hybrid DFT (HSE06) gives Al substituting for Cd in Na6CdGe2 [C2/m] (1 in 4) a substitution energy of 0.44 eV.